Ag8Bi2Sb (C2/m), on the lattice of Ag8Sn2Sb by vdW-DF-C09 => near-Fermi-level density of states (DOS, window half-width ≈ 0.4 eV) 0.288 states/eV per atom
Mo3VS2Se6 (Pm), +2.4% biaxial strain in the (001) plane, other dimensions held by rev-vdW-DF2 => near-Fermi-level density of states (DOS, window half-width ≈ 0.4 eV) 0.338 states/eV per atom, strain energy per atom 14.37 meV per atom, ⟨σ<sub>∥</sub>⟩ (tension positive) 4.754 GPa
Zr4HfTaMo2C8 (C2/m), +2% biaxial strain in the (001) plane by DFT (r2SCAN) => near-Fermi-level density of states (DOS, window half-width ≈ 0.4 eV) 0.344 states/eV per atom, strain energy per atom 16.17 meV per atom, ⟨σ<sub>∥</sub>⟩ (tension positive) 10.63 GPa
GdPdAl (Pnma) by hybrid DFT (HSE06) => near-Fermi-level density of states (DOS, window half-width ≈ 0.4 eV) 0.389 states/eV per atom, spin polarization around the Fermi energy 24.95 %, maximum local spin moment 7.129 μB
Bi3Se3O (P63/m) by WC (remark: doubtful) => near-Fermi-level density of states (DOS, window half-width ≈ 0.4 eV) 0.304 states/eV per atom
Hf4ZrTi3O4 (Cm), -0.8% biaxial strain in the (010) plane by TM => near-Fermi-level density of states (DOS, window half-width ≈ 0.4 eV) 0.336 states/eV per atom
PuRu2Si2 (Fmmm), +3.6% biaxial strain in the (001) plane, other dimensions held by MVS (remark: not the ground state) => near-Fermi-level density of states (DOS, window half-width ≈ 0.4 eV) 0.526 states/eV per atom, maximum local spin moment 4.912 μB
Ti<sub>3</sub>IrNi<sub>3</sub>Si<sub>5</sub> (R3m, no. 160), lattice parameters set to V<sub>3</sub>IrNi<sub>3</sub>Si<sub>5</sub> values by DFT (PBEsol) => near-Fermi-level density of states (DOS, window half-width ≈ 0.4 eV) 0.474 states/eV per atom
Sn<sub>3</sub>SSe<sub>3</sub>Te<sub>2</sub> (P3m1, no. 156), ordering with P3m1 symmetry, 25% of pairs unlike by r²SCAN+rVV10 => near-Fermi-level density of states (DOS, window half-width ≈ 0.4 eV) 0.232 states/eV per atom
CuSnF<sub>6</sub> (P-31c, no. 163) by DFT (r2SCAN) (remark: doubtful: the average over energy may be far from the value at the Fermi level itself, and can even change the other way) => near-Fermi-level density of states (DOS, window half-width ≈ 0.4 eV) 0.328 states/eV per atom
Zr12AlGaO2 (R-3) by DFT (PBEsol) => near-Fermi-level density of states (DOS, window half-width ≈ 0.4 eV) 0.921 states/eV per atom
Sr<sub>2</sub>NiO<sub>3</sub>Br (P4/nmm, no. 129), lattice parameters set to Sr<sub>2</sub>NiO<sub>3</sub>Cl values by DFT (PBEsol) => near-Fermi-level density of states (DOS, window half-width ≈ 0.4 eV) 0.349 states/eV per atom, spin polarization around the Fermi energy 19.45 %, G<sub>Hill</sub> 49.23 GPa, Young's modulus E in the Hill approximation 125.4 GPa, elastic tensor component C<sub>11</sub> 178.6 GPa, elastic tensor component C<sub>12</sub> 86.12 GPa